DFT results

When cubic AlGa3N4 (P-43m) is calculated with r²SCAN, the pressure coefficient dω/dp of the highest optical phonon is 4.2 cm-1/GPa, the Grüneisen parameter of the highest-frequency mode is 1.18, the γ_min for phonon modes with ω ≥ 50 cm-1 is 0.17 and the bulk modulus (K) is 200 GPa.
We ran r²SCAN on tetragonal Au2Y (I4/mmm) and found that its pressure coefficient dω/dp of the highest optical phonon is 3.2 cm-1/GPa, its Grüneisen parameter of the highest-frequency mode is 2.10, its γ_min for phonon modes with ω ≥ 50 cm-1 is 1.7 and its bulk modulus (K) is 105 GPa.
We ran r²SCAN on hexagonal CaNb4O11 (P6322) and found that its pressure coefficient dω/dp of the highest optical phonon is 5.1 cm-1/GPa, its Grüneisen parameter of the highest-frequency mode is 1.01, its γ_min for phonon modes with ω ≥ 50 cm-1 is -1.67 and its bulk modulus (K) is 176 GPa.
When rhombohedral Y2Zn17 (R-3m) is calculated with r²SCAN, the pressure coefficient dω/dp of the highest optical phonon is 5.0 cm-1/GPa, the Grüneisen parameter of the highest-frequency mode is 1.85, the γ_min for phonon modes with ω ≥ 50 cm-1 is 1.5 and the bulk modulus (K) is 95 GPa.
We ran r²SCAN on tetragonal Ba3Hf2O7 (I4/mmm) and found that its pressure coefficient dω/dp of the highest optical phonon is 7.0 cm-1/GPa, its Grüneisen parameter of the highest-frequency mode is 1.39, its γ_min for phonon modes with ω ≥ 50 cm-1 is -0.11 and its bulk modulus (K) is 134 GPa.
When trirutile Cr2O6Te is calculated with r²SCAN+U, the pressure coefficient dω/dp of the highest optical phonon is 5.3 cm-1/GPa, the Grüneisen parameter of the highest-frequency mode is 1.48, the γ_min for phonon modes with ω ≥ 50 cm-1 is -5.4 and the bulk modulus (K) is 220 GPa.
When monoclinic Ba3LaS4 (P2/c) is calculated with r²SCAN+rVV10, the pressure coefficient dω/dp of the highest optical phonon is 5.4 cm-1/GPa, the Grüneisen parameter of the highest-frequency mode is 1.23, the γ_min for phonon modes with ω ≥ 50 cm-1 is 0.1 and the bulk modulus (K) is 55 GPa.
We ran r²SCAN on trigonal CMo2 (P-31m) and found that its pressure coefficient dω/dp of the highest optical phonon is 3.7 cm-1/GPa, its Grüneisen parameter of the highest-frequency mode is 1.71, its γ_min for phonon modes with ω ≥ 50 cm-1 is 0.77 and its bulk modulus (K) is 310 GPa. Experiment gives CMo2 (phase not stated) a bulk modulus of 307 GPa.
When NiGe (P63/mmc) is calculated with r²SCAN, the pressure coefficient dω/dp of the highest optical phonon is 3.9 cm-1/GPa, the Grüneisen parameter of the highest-frequency mode is 1.87, the γ_min for phonon modes with ω ≥ 50 cm-1 is 1.87 and the bulk modulus (K) is 154 GPa.
When AgBiTe2 (R-3m) is calculated with r²SCAN+rVV10, the pressure coefficient dω/dp of the highest optical phonon is 2.6 cm-1/GPa, the Grüneisen parameter of the highest-frequency mode is 1.20, the γ_min for phonon modes with ω ≥ 50 cm-1 is 1.2 and the bulk modulus (K) is 56 GPa.
We ran r²SCAN on monoclinic O11Sr4Zr4 (Pm) and found that its pressure coefficient dω/dp of the highest optical phonon is 6.7 cm-1/GPa, its Grüneisen parameter of the highest-frequency mode is 1.18, its γ_min for phonon modes with ω ≥ 50 cm-1 is 0.4 and its bulk modulus (K) is 138 GPa.
We ran r²SCAN on theta-Al2O3 and found that its pressure coefficient dω/dp of the highest optical phonon is 4.3 cm-1/GPa, its Grüneisen parameter of the highest-frequency mode is 1.04, its γ_min for phonon modes with ω ≥ 50 cm-1 is -0.39 and its bulk modulus (K) is 204 GPa. In experiments on Al2O3 (phase not stated), the bulk modulus is 251.2 GPa (adiabatic).